Computed values

reaction Mo(NH2)(Cp)* + H* → Mo(NH2)* + CpH* on Mo/N-terminated β-Mo2N(001) by r2SCAN+rVV10//rev-vdW-DF2 (remark: this method puts whole depositions too far uphill) -> reaction energy at infinite separation of the adsorbed species 0.67 eV
bilayer of a-Al2O3 on top of a-InGaZn4O7, Zn atom (bonded to 3 O at 1.86 to 1.94 Å; 3.4 Å from the defect's centre; 1.8 Å into the amorphous InGaZn4O7 from the interface) at an O vacancy with 2 N in place of 2 O beside it (charge +2; 1.2 Å into the amorphous Al2O3 from the interface) in a stack by HSE06 hybrid DFT (remark: one small model of the interface; includes a wider rearrangement of the stack) -> ground-state intrinsic atomic orbital (IAO) charge on the zinc atom 1.47 e
intermediate in the aqueous cleavage of the Si-C bond of Si(OH)3-CH3 (a cluster model of a low-k organosilicate) by F⁻ with NH4⁺, 3 further explicit waters, etchant at 1 mol/L, its parts already together, associative path; at this point: adduct by ωB97M-V/SMD//B3LYP-D4 -> Wiberg index of the scissile Si–C bond to the leaving group 0.76, partial charge on the central Si from IAO population analysis 1.81 e, IAO charge on the leaving C -0.93 e, Si-F WBO (newly formed bond) 0.38
non-crystalline InGaZnO4 formed by cooling at 3 kelvin per picosecond, O atom (bonded to 2 In, 1 Ga and 1 Zn; 3.77 Å from the defect) at an O vacancy holding two H (charge 0; as two H on metals; the missing O was bonded to 1 In, 1 Ga and 2 Zn; nearest metals Ga at 1.9 Å, Zn at 2.2 Å, In at 2.4 Å, Zn at 2.5 Å and Ga at 3.5 Å) by r2SCAN meta-GGA (remark: such values missed their lab check; a learned potential made the glass) -> ¹⁷O quadrupolar coupling constant C_Q -2.65 MHz, quadrupolar asymmetry 0.77
Zr2Al2O7 (amorphous), reaction Al-O + NH3 → Al-NH2 + H-O of one molecule with one Al-O bond, avg. over 3 typical bond sites by r2SCAN on r2SCAN+rVV10 geometries (remark: the same calculation in r2SCAN+rVV10 missed its lab check on reaction energies; a learned potential made the glass; the search is unsure in glasses with a metal; at some sites the attacked bond doesn't fully break; at some sites it includes a lasting rearrangement of the glass) -> overall reaction energy from the free gas molecule and guest-free glass to the product (negative if downhill) 1.81 eV
an adlayer of acac on Sc/Si-terminated ScSi(010) (axes c < a < b), 1.16 nm² cell, acac: acetylacetonate by optB88-vdW//rev-vdW-DF2 (remark: not checked against measurements; lies above a mixture of thinner and denser layers in rev-vdW-DF2) -> average formation energy ΔE_form per adsorbed species at 1.7 adsorbates/nm², with gaseous CH4, H2O and H2 as references 1.80 eV
clean p(2×2) Si(100) with tilted (buckled) surface dimers and adsorbed N2, non-dissociative adsorption, θ = 0.85 nm⁻² by r2SCAN+rVV10 -> net Bader charge of the adsorbate -0.27 e, vacuum level shift upon adsorption -0.18 eV
adsorbed H adatom on a free-standing single puckered layer of GeS by HSE06 hybrid DFT -> stable charge state at midgap Fermi level 1 e, most positive thermodynamically stable charge 1 e, smallest stable q (signed) -1 e
monoclinic (P21/c) ZrO2 with S on 3.12% of the anion sites, Zr32O62S2 cell at its equilibrium lattice parameters by r2SCAN meta-GGA (remark: not checked against measurements) -> pseudocubic lattice parameter, shortest axis 5.166 Å, second-longest pseudocubic lattice parameter 5.278 Å, long-axis lattice parameter of the pseudocubic cell 5.290 Å
clean W(100), one impact of a neutral 15 eV He atom, normal impact, in-plane distance from the aim point 0.46 Å for outermost-layer W and 1.80 Å for W at depth 1.5 Å, sample at 0 K, depths referenced to the topmost host atom, negative outward by r2SCAN molecular dynamics (remark: one trajectory, not a mean) -> kinetic energy of the impinging particle at a simulation time of 0.5 fs 14.97 eV, kinetic energy of the impinging particle at a simulation time of 2.9 fs 14.91 eV, kinetic energy of the impinging particle at a simulation time of 5.3 fs 14.76 eV, kinetic energy of the impinging particle at a simulation time of 7.8 fs 13.54 eV, kinetic energy of the impinging particle at a simulation time of 10.5 fs 2.17 eV, kinetic energy of the impinging particle at a simulation time of 11.9 fs 6.52 eV
NH2(ads) on NiAl(110), mixed Al–Ni termination, cell cross-section 0.94 nm^2 by optB88-vdW//rev-vdW-DF2 (remark: not checked against measurements; the surface itself rearranges; at best metastable in rev-vdW-DF2; may be far too high, as forms that rebuild the surface were set aside) -> mean formation energy per adsorbate at 13.8 per nm², against NH3(g) and H2(g) 0.01 eV
gaseous PbCl2, name: lead dichloride by B2GP-PLYP-D3(BJ)//ωB97X-D3(BJ) (remark: not checked against measurements) -> VIE 10.41 eV, adiabatic ionisation energy 9.95 eV, electron affinity at the fixed neutral geometry 1.48 eV, EA (adiabatic) 1.74 eV, vertical detachment energy of the anion 1.90 eV
cubic aluminum antimonide, point defect Si_Sb, charge state -1 by GGA-PBEsol -> radial distance R of the 4 nearest Al atoms from Si 2.46 Å, Si–Al stretching force constant for the 4 nearest Al neighbors 6.0 eV/Å²
Si–O bond cleavage in Si(OH)3-OSiH3 (SiO2 cluster model) by HF with HCl in aqueous solution, associative reaction path, 1 M etchant as a preformed complex, 3 added explicit waters by ωB97M-V/SMD//B3LYP-D4 (remark: this method missed its lab check; the change with temperature is unreliable) -> Gibbs free energy barrier at 80 °C (largest rise from the reactants or any preceding minimum) 68.4 kJ/mol, log10 of the Eyring rate constant per bond (s⁻¹) at 80 °C and 1 M preassociated etchant 2.7
aqueous etch step in which H3PO4 breaks the Si-N bond of Si(NH2)2-NH in silicon nitride modeled as the ring cluster Si(NH2)2NH(SiH2NH), 3 extra explicit H2O, [etchant] = 1 M, associative pathway by r2SCAN-D4/SMD//B3LYP-D4 (remark: this method missed its lab check; the change with temperature is unreliable; ωB97M-V's Si-N barriers are far below those from measured etch rates) -> per-bond log10 TST rate (rate in s⁻¹) for 1 M etchant at T = 80 °C 10.5, per-bond log10 TST rate (rate in s⁻¹) for 1 M etchant at T = 160 °C 9.1
elementary step SiHF* + * → SiF* + H* on Rh(111) by harmonic transition-state theory on rev-vdW-DF2 (remark: this method missed its lab check on barriers; the saddle is mainly another motion than the bond's breaking) -> log₁₀ of the forward rate constant kf (s⁻¹) at 200 °C 12.3, log₁₀ of the forward rate constant kf (s⁻¹) at 300 °C 12.3, log₁₀ of the forward rate constant kf (s⁻¹) at 400 °C 12.3, base-10 logarithm of the per-site reverse rate constant in s⁻¹ at 300 °C and unit coverages 4.3